Computed values

With PBEsol on HSE06 geometries, we obtain for the beryllium-tin pair (Be_Ga–Sn_Ga) in beta-gallium oxide (spin-1/2 complex with charge +1 and roughly Cs symmetry, on one Ga site with 4 bonds to O averaging 1.84 Å and another with 6 averaging 2.00 Å) a spin population summed over all Be atoms of -0.01 electrons, a spin population summed over all Ga atoms of -0.01 electrons, a spin population summed over all O atoms of 1.02 electrons and a spin population summed over all Sn atoms of 0.00 electrons.